Formula & Space group & Functional & Result \\
\hline
ZnNi$_9$Ta$_2$ & #164 & PBEsol & mass density 11.44 g/cm^3; Fermi-level density of states 0.12 per eV per atom \\
Cr$_2$NaS$_4$ & #12 & PBE & mass density 3.13 g/cm^3; energy above the convex hull of competing phases 23 meV/atom; cohesive energy (E$_{coh}$) 3.90 eV atom⁻¹; Fermi-level density of states 0.59 per eV per atom \\
AuNa$_5$Sb$_2$ & #166 & r2SCAN & mass density 4.22 g/cm^3; energy above the convex hull of competing phases 8 meV/atom; cohesive energy (E$_{coh}$) 2.29 eV atom⁻¹ \\
IrLaP & #109 & PBE & mass density 9.64 g/cm^3; energy above the convex hull of competing phases -50 meV/atom; cohesive energy (E$_{coh}$) 6.21 eV atom⁻¹; Fermi-level density of states 0.58 per eV per atom \\